First-principles data

Crystal; Space group; Functional; Remark; Result
potassium manganese iodide (KMnI3); Pnma; DFT-PBE; -; "D_calc 4.23 g/cm³; energy above the convex hull of competing phases 27 meV per atom; atomization energy per atom 2.58 eV atom⁻¹"
LiSi2BN4; Pc; DFT (r2SCAN); -; average volume per atom 8 A^3/atom
tetragonal CaTiO3; I4/mcm; r2SCANh; -; magnetization M 0.0 μB per atom
intermetallic ReRu; Pmma; linear response in PBEsol; -; electron-phonon coupling strength 0.49
LiIrAl2; Fm-3m; DFT (r2SCAN); -; bulk modulus B0 148 GPa
HfONH; Pnma; DFT (r2SCAN); -; formation energy from the elements -2.0 eV atom⁻¹
potassium rhenium hydride (K2ReH9); R32; DFT (r2SCAN); -; magnetization M 0.0 μB per atom
gallium aluminum phosphide (GaAlP2); R3m; DFT (r2SCAN); -; average volume per atom 20 A^3/atom
barium chromium selenide (Ba4CrSe5); P4/nmm; r2SCAN+rVV10; the magnetic order is undecided; "maximum local magnetic moment 3.40 μB; saturation magnetic polarisation Js 0.14 T; magnitude of the spin polarisation P at the Fermi energy 100 %; lowest energy among non-FM spin configurations, referenced to FM 0.0 meV per magnetic atom"
CaGdAlO4; I4mm; DFT-PBE; -; "maximum local magnetic moment 6.79 μB; saturation magnetic polarisation Js 0.00 T; lowest energy among non-FM spin configurations, referenced to FM -2 meV per magnetic atom"
Be3P4O13; P1; DFT (r2SCAN); -; average volume per atom 12 A^3/atom
Be4Cr3N7; R3; DFT (r2SCAN); -; magnetization M 0.4 μB per atom
Li2ZnB2O5; Cmc2_1; hybrid DFT (HSE06); -; calculated band gap 5.1 eV
intermetallic NbFe6Ga6; P6/mmm; DFT (r2SCAN); -; "D_calc 7.92 g/cm³; energy above the convex hull of competing phases 24 meV per atom; atomization energy per atom 4.13 eV atom⁻¹; Fermi-level density of states 0.56 per eV per atom"
lutetium iron carbide (Lu2Fe24C); P4/mmm; DFT (r2SCAN); -; formation energy from the elements 0.0 eV atom⁻¹
cesium nickel selenide (Cs2Ni3Se4); Fmmm; DD-r2SCANH with spin-orbit coupling; -; calculated band gap 2.0 eV